CaScAgIn in F-43m was studied in r2SCAN, where its colour parameter L* equals 72, its CIELAB a* equals 3, its CIELAB b* (+ yellow, − blue) equals 3 and its metric chroma C*ab equals 4.

Within HSE06, Ti2O3 in C2/m is found to have a calculated smallest direct gap of 1.89 eV.

Within r2SCAN, diopside-type MgCaGe2O6 is found to have a formation energy per atom of -2.46 eV per atom.

Within r2SCAN+rVV10, RhBa8As3Br4 in R-3m is found to have a valence-band separation Ev1 − Ev2 of 0.00 eV.